r²SCAN+rVV10 predicts that alpha-tin monosulfide has an electron effective mass of 0.20 m0. Experimentally, SnS (Pnma) has an electron mass of 0.45 m_e (density-of-states, approximate).
r²SCAN+rVV10 predicts that Ga2TeSeS (Cc, no. 9) has an electron effective mass of 0.34 m0.
HSE06 gives aluminum iridium oxide (Al2IrO6) (P4_2/mnm, no. 136) an electron effective mass of 2.60 m0.
r²SCAN+rVV10 predicts that potassium silver aluminum bromide (KAgAl2Br8) (P-3, no. 147) has an electron effective mass of 0.36 m0.
r²SCAN+rVV10 predicts that CdCl2-type cadmium bromide has an electron effective mass of 0.29 m0.
r²SCAN+rVV10 predicts that C12H20Si2 (C2221) has an electron effective mass of 2.90 m0.
r²SCAN+rVV10 predicts that C13H12O3 (P2_1, no. 4) has an electron effective mass of 8.80 m0.
r²SCAN+rVV10 gives C14H8N6O4Pb (P2_12_12, no. 18) an electron effective mass of 5.40 m0.